γ′-TaCo3 by LAK -> density of states within about 0.2 eV of the Fermi level 0.638 states/eV per atom, mean Fermi velocity 2.890 10⁵ m/s
ordered CGe0.5Si3.5 (No. 160) by PBEsol+SOC -> density of states within about 0.2 eV of the Fermi level 0.136 states/eV per atom
Cu2Pt (Fd-3m) by AM05+SOC -> density of states within about 0.2 eV of the Fermi level 0.363 states/eV per atom
Hf2RhZn (No. 123) by PBEsol -> density of states within about 0.2 eV of the Fermi level 0.577 states/eV per atom, mean Fermi velocity 4.339 10⁵ m/s, shear modulus (Hill average) 48.06 GPa, Young's modulus (Hill average) 130.6 GPa, elastic constant C11 204.8 GPa, elastic constant C12 145.7 GPa
L12 VPd3, +0.8% biaxial strain in the (111) plane by WC (remark: not the ground state) -> density of states within about 0.2 eV of the Fermi level 1.210 states/eV per atom, mean Fermi velocity 2.162 10⁵ m/s, spin polarisation near the Fermi level 88.32 %, largest spin moment on one atom 1.357 μB
MoPt2 (No. 71), -0.5% uniaxial strain along [100] by LDA -> density of states within about 0.2 eV of the Fermi level 0.634 states/eV per atom, mean Fermi velocity 5.174 10⁵ m/s
ordered VTa0.5Nb0.5N2 (No. 156) by PBEsol -> density of states within about 0.2 eV of the Fermi level 0.553 states/eV per atom
Pd8Te (No. 139), +2% uniaxial strain along [001], other dimensions held by PBEsol -> density of states within about 0.2 eV of the Fermi level 1.058 states/eV per atom, energy relative to the unstrained cell 4.016 meV/atom, uniaxial stress, positive in tension 4.122 GPa
MnInAl (No. 131) by HSE12s (remark: not the ground state) -> density of states within about 0.2 eV of the Fermi level 0.411 states/eV per atom, spin polarisation near the Fermi level -8.11 %, largest spin moment on one atom 4.271 μB
VZrCN (No. 160) by r2SCAN+SOC -> density of states within about 0.2 eV of the Fermi level 0.439 states/eV per atom
NiAs-type TiSe, +2% biaxial strain in the (11-20) plane by r2SCAN+rVV10 -> density of states within about 0.2 eV of the Fermi level 0.536 states/eV per atom, energy relative to the unstrained cell 8.906 meV/atom, mean in-plane stress, positive in tension 4.532 GPa
B11 AgTi by LDA -> density of states within about 0.2 eV of the Fermi level 0.615 states/eV per atom